Computed values

Calculations on an In atom (bonded to 5 O at 2.03 to 2.23 Å) in amorphous In-Ga-Zn oxide (In:Ga:Zn = 2:1:3) (defect-free, quenched sample 6) with HSE06 on r2SCAN geometries (remark: such values missed their lab check, which had only other elements; a learned potential made the glass) yield a ¹¹⁵In quadrupolar coupling constant C_Q of -178 MHz.
Calculations on an In atom (bonded to 5 O at 2.06 to 2.17 Å) in a-InGaO (In:Ga = 2:1) (non-defective cell, melt-quench realization 6) with r2SCAN meta-GGA (remark: such values missed their lab check, which had only other elements; a learned potential made the glass) yield a ¹¹⁵In quadrupolar coupling constant C_Q of -267 MHz and an asymmetry parameter of the nuclear quadrupole interaction of 0.49.
With LAK on r2SCAN geometries, we obtain for an In atom (bonded to 6 O; 3.50 Å from the defect) at an O vacancy holding one H (charge -1; as H on metal; the missing O was bonded to 3 Ga; nearest metals Ga at 2.0 Å, Ga at 2.0 Å, Ga at 2.6 Å, In at 3.2 Å and Ga at 3.3 Å) in a-InGaO (In:Ga = 1:2) (remark: such values missed their lab check, which had only other elements; a learned potential made the glass; metals trap two of the electrons, and in HSE06 such forms are almost never as stable as charge +1; the sign means little, as η is near 1) a ¹¹⁵In quadrupolar coupling constant C_Q of -276 MHz.
Calculations on an In atom (bonded to 6 O at 2.11 to 2.42 Å) in a-InGaZnO (In:Ga:Zn = 3:2:1) (non-defective cell, melt-quench realization 7) with HSE06 on r2SCAN geometries (remark: such values missed their lab check, which had only other elements; a learned potential made the glass) yield a ¹¹⁵In quadrupolar coupling constant C_Q of -107 MHz.